Simulation summary

1. AlF3 adsorbate on the Al/Ru-terminated RuAl(110) facet: rev-vdW-DF2 (remark: this method missed its lab check) E_ads (negative if bound) -1.66 eV, formation energy relative to Al(s), HF(g) and H2(g) -5.38 eV
2. AlH2(EtCp) adsorbed on Al-terminated Ni2Al3(10-11): RPBE//rev-vdW-DF2 (remark: the same calculation in rev-vdW-DF2 missed its lab check; an adsorbate's ring lies on the surface, and has nearly left its metal) E_ads (negative if bound) -0.83 eV, formation energy relative to Al(s), CH4(g) and H2(g) 7.82 eV
3. PH3 adsorbed on β-Si3N4(10-10) with 4.5 NH2 and 4.5 NH per nm², coverage 0.76 per nm², intact: r²SCAN+rVV10 (remark: not checked against measurements) adsorption energy E_ads (negative = exothermic) -0.32 eV
4. H2O adsorbed on the Rh(111) surface precovered with 11.9 × 10^14 F atoms/cm², simulation cell of 1.01 nm² in the surface plane: optB88-vdW//rev-vdW-DF2 (remark: the same calculation in rev-vdW-DF2 missed its lab check on clean surfaces) E_ads (negative if bound) -1.52 eV, change in E_ads with respect to the pristine surface (positive = less strongly bound) -1.00 eV
5. NO on hydroxylated monoclinic HfO2(001) with 7.6 bridging OH per nm², associative (non-dissociative) adsorption at 0.95 nm⁻²: r²SCAN+rVV10 (remark: not checked against measurements) adsorption energy E_ads (negative = exothermic) -0.51 eV
6. H2O(ads) on Mo(321) precovered with cyclopentadienyl (Cp) groups at 2.4 per nm², simulation cell of 1.67 nm² in the surface plane: rev-vdW-DF2 (remark: this method missed its lab check on clean surfaces; the layer has a lower arrangement that the search missed) E_ads (negative if bound) -0.60 eV
7. MoCl5 adsorbed on bare AlN(10-10), coverage 1.08 per nm², intact: r²SCAN+rVV10 (remark: not checked against measurements; partly dissociated, with a bond stretched by over 18%; at best metastable, as a reacted form is lower in r2SCAN+rVV10) adsorption energy E_ads (negative = exothermic) -6.05 eV
8. SiH2(NHtBu)2 adsorbed on GaN(0001), with NH2 on three in four of the top Ga atoms and NH3 on the rest, associative (non-dissociative) adsorption at 0.95 nm⁻²: RPBE-D3//r²SCAN+rVV10 (remark: not checked against measurements; the slab has an unscreened polarization field) adsorption energy E_ads (negative = exothermic) -0.75 eV
9. TiBr4/Al3Ti(110) (Al-terminated, Al precoverage 17.1 nm⁻²), simulation cell of 1.4 nm² in the surface plane: rev-vdW-DF2 (remark: this method missed its lab check on clean surfaces) E_ads (negative if bound) -0.68 eV
10. CoCp2 adsorbed on Si(100)-(2×1), with one NH2 and one H on each dimer, and every NH2 on the same side of the row, coverage 0.85 per nm², intact: ωB97M-V//r²SCAN+rVV10 (remark: not checked against measurements) adsorption energy E_ads (negative = exothermic) -0.70 eV
11. OH on the pristine SrO-terminated (001) surface of tetragonal SrTiO3, associative (non-dissociative) adsorption at 0.83 nm⁻²: rev-vdW-DF2//r²SCAN+rVV10 (remark: not checked against measurements; the real surface's reconstruction is left out) adsorption energy E_ads (negative = exothermic) -1.98 eV
12. Ru(C6H6)(tmm) adsorbed on Ru(0001) precovered with 10.1 H per nm², 1.59 nm² cell, tmm: trimethylenemethane: optB88-vdW//rev-vdW-DF2 (remark: the same calculation in rev-vdW-DF2 missed its lab check on clean surfaces; the search may have missed a lower arrangement of the layer) E_ads (negative if bound) -1.39 eV, change in E_ads with respect to the pristine surface (positive = less strongly bound) 0.25 eV
13. CoCl2 adsorbed on Co/Si-terminated CoSi(100) precovered with 6.8 CH3 per nm², 1.17 nm² cell: rev-vdW-DF2 (remark: this method missed its lab check on clean surfaces; the layer rearranges into a higher form than its reference, and a lower one may exist) E_ads (negative if bound) -2.74 eV, change in E_ads with respect to the pristine surface (positive = less strongly bound) 1.24 eV
14. Cu(hfac)(cod) adsorbed on Al-terminated θ-CuAl2(001) precovered with 1.6 CH3CH(CH2)CH3 per nm², 1.83 nm² cell, cod: 1,5-cyclooctadiene, hfac: hexafluoroacetylacetonate: r²SCAN+rVV10//rev-vdW-DF2 (remark: the same calculation in rev-vdW-DF2 missed its lab check on clean surfaces; the surface itself rearranges; an adsorbed state may be short-lived; it may split as it lands; the layer has a lower arrangement that the search missed) E_ads (negative if bound) -3.82 eV
15. AlH(CH3)2 on Al/Sc-terminated Al3Sc(111) with 5.2 preadsorbed I atoms/nm², simulation cell of 1.16 nm² in the surface plane: r²SCAN+rVV10//rev-vdW-DF2 (remark: the same calculation in rev-vdW-DF2 missed its lab check on clean surfaces; an adsorbed state may be short-lived) E_ads (negative if bound) -1.29 eV
16. CoCp2 adsorbed on bare rutile TiO2(110), associative (non-dissociative) adsorption at 0.87 nm⁻²: r²SCAN+rVV10 (remark: not checked against measurements; the gap nearly closes, so it's sensitive to the cell and method; depends on the slab's thickness) adsorption energy E_ads (negative = exothermic) -1.41 eV